Calculated properties

Within r2SCAN, ScYN2(001) surface in I4_1/amd, #141 (13.9 Å film) is found to have a surface energy of 1.17 J/m².
A neutral Si vacancy (14-fold site) in Ti3TaGe2Si6 in C222 (24-atom cell, from the pure elements) was studied in r2SCAN, where its defect formation energy equals 2.23 eV.